Simulation summary

When amorphous InGaZnO4 (sample 1, generated by quenching, no defect introduced) is calculated with LAK ΔSCF on r2SCAN geometries (remark: such values missed their lab check; a learned potential made the glass), the change in the site-averaged binding-energy spacing ΔE_B(O 1s − In 3d) on going from crystalline In2O3 to the sample is 0.09 eV, the change in mean [BE(O 1s) − BE(Ga 2p)] vs. crystalline β-Ga2O3 is -0.28 eV and the change in the site-averaged binding-energy spacing ΔE_B(O 1s − Zn 2p) on going from crystalline ZnO to the sample is -0.28 eV.